DFT results

| Compound | Functional | Remark | Nearest Cu neighbor distance at the minimum-energy binding site [Å] | Height above the topmost atom of the clean surface at the most stable adsorption site [Å] | net atomic charge from Bader analysis at the most stable site [e] | Magnitude of the Hirshfeld atomic spin population N↑ − N↓ of the adatom at the minimum-energy site [μB] |
|---|---|---|---|---|---|---|
| a single W adatom on Cu(100) with Au in a quarter of its top layer | r2SCAN+rVV10 | a lower site may have been missed; the adatom is metastable, as it's lower once it enters or rearranges the surface; the adatom is partly embedded, or the surface buckles under it; functionals disagree on its spin; the added element's arrangement is assumed | 2.47 | 1.54 | 0.41 | 3.34 |